Computed values

β-Ga2O3 [C2/m], Re on Ga's site, on the 4i site with 6 O neighbours at a mean 2.00 Å; DD-RSH-CAM; distance from the Re atom to its nearest neighbour, O (charge +4): 1.76 Å; displacement of the Re atom from the lattice site (charge +4): 0.06 Å; distance from the Re atom to its nearest neighbour, O (charge +3): 1.83 Å; displacement of the Re atom from the lattice site (charge +3): 0.04 Å; distance from the Re atom to its nearest neighbour, O (charge +2): 1.86 Å; displacement of the Re atom from the lattice site (charge +2): 0.04 Å
ferroelectric orthorhombic hafnium(IV) oxide, substitutional rhenium on the hafnium site; DD-RSH-CAM; distance from the Re atom to its nearest neighbour, O (charge -3): 2.06 Å; displacement of the Re atom from the lattice site (charge -3): 0.70 Å
anatase (titanium(IV) oxide), substitutional rhenium on the titanium site; DD-RSH-CAM; distance from the Re atom to its nearest neighbour, O (charge 0): 1.99 Å; displacement of the Re atom from the lattice site (charge 0): 0.00 Å; distance from the Re atom to its nearest neighbour, O (charge -1): 1.99 Å; displacement of the Re atom from the lattice site (charge -1): 0.02 Å
hexagonal lanthanum sesquioxide, substitutional rhenium on the lanthanum site; HSE06; distance from the Re atom to its nearest neighbour, O (charge -4): 2.00 Å; displacement of the Re atom from the lattice site (charge -4): 1.01 Å